Compound & System & Method & Remark & Result \\
\hline
non-polar orthorhombic (Pbcn) Hf0.5Zr0.5O2 with Ti on 6.25% of the cation sites & clamped to the polar phase's (001) plane at -1% biaxial strain, in its own lowest orientation, one quasi-random Hf15Zr15Ti2O64 cell & r2SCAN+rVV10 & not checked against measurements & relative energy (polar Pca2_1 film = 0) 56.4 meV per formula unit \\
clean (100)-oriented TiN surface & reaction Ru(dmbd)(CO)3 → Ru(dmbd)(CO)2* + CO* (Ru(dmbd)(CO)3 = tricarbonyl(2,3-dimethylbutadiene)ruthenium) at a full inhibitor layer of aniline (bound by aniline → C6H6N* + ½ H2; 4.5 per nm²), less one molecule per cell,, lateral cell area 1.78 nm², under 10 Pa of gas & transition-state theory on r2SCAN+rVV10 & not checked against measurements; the product can fall back, so it assumes a further step that takes 1 s; with estimated vibrations & common logarithm of the net per-site reaction rate in s⁻¹ at 150 °C, competition from other reactions ignored -23.4; common logarithm of the net per-site reaction rate in s⁻¹ at 250 °C, competition from other reactions ignored -22.1; common logarithm of the net per-site reaction rate in s⁻¹ at 350 °C, competition from other reactions ignored -21.1 \\
free-standing (-111) slab of monoclinic (P21/c) ZrO2 with 6 cation layers & clean surfaces, 2 Gd substituting for Zr and 1 O vacancy per 44 Å² cell, dopants in the subsurface (second) cation layer & PBEsol on r2SCAN+rVV10 geometries & the same calculation in r2SCAN+rVV10 missed its lab check & segregation energy (mid-film reference, negative values favorable) -0.333 eV per Gd \\
3C-CSi & point defect Ca_C, charge state +3, 1 unpaired electron, off-center Ca & PBEsol & from a small supercell, whose images affect the defect strongly & smallest eigenvalue of the on-site force-constant matrix of Ca 4.3 eV/Å²; intermediate principal value of the onsite force-constant tensor Φii of the calcium atom 12.9 eV/Å²; on-site IFC of Ca (stiffest axis) 20.7 eV/Å² \\
surface dissociation step AlBrCl* + * → AlBr* + Cl* on Al/Sc-terminated Al3Sc(111) & - & rev-vdW-DF2 & - & d(Al–Cl) at the transition state for the bond being cleaved 3.09 Å; magnitude of the TS imaginary frequency with the slab atoms held fixed 69 1/cm; net adsorbate charge at the transition state from Bader analysis -0.76 e; ZPE correction to the forward barrier -0.01 eV \\
amorphous InGaZnO4 of low density (5.53 g/cm³) & In atom (neighbours O at 2.10, 2.12, 2.18, 2.26 and 2.50 Å; nearest metal Ga at 2.99 Å; 1.72 Å from the defect) with the most spin in its sphere at an O vacancy (charge +1; the missing O was bonded to 3 In and 1 Ga; nearest metals In at 1.7 Å, Ga at 2.0 Å, In at 2.5 Å, In at 2.5 Å and Zn at 3.3 Å) & r2SCAN & not checked against measurements; a learned potential made the glass; this method's Ga and In couplings were 30 to 70% too small in two measured radicals; the isotropic part lacks core polarization; this form is never the stable one in HSE06 & ¹¹⁵In Fermi contact hyperfine coupling 1788 MHz; smallest-magnitude principal value of the ¹¹⁵In hyperfine tensor 1720 MHz; ¹¹⁵In hyperfine coupling tensor principal component (intermediate in magnitude) 1723 MHz; principal ¹¹⁵In hyperfine coupling constant of greatest magnitude 1920 MHz \\
single gas-phase pair of neutral Mn and Ga atoms & most stable electronic state found, E = 0 for the dissociated atoms & scalar-relativistic Hartree-Fock & not checked against measurements & E_int at R = 2 Å 2.447 eV; E_int at R = 2.2 Å 1.175 eV \\
third transition state in the aqueous cleavage of the Si-Si bond of SiH2(OH)-SiH2SiH3 (a cluster model of silicon) by OH⁻ & 3 further explicit waters, etchant at 1 mol/L, associative path; at this point: H transfer & ωB97M-V/SMD//B3LYP-D4 & - & q_IAO(central Si) 1.35 e; intrinsic atomic orbital (IAO) charge of the departing silicon -0.10 e \\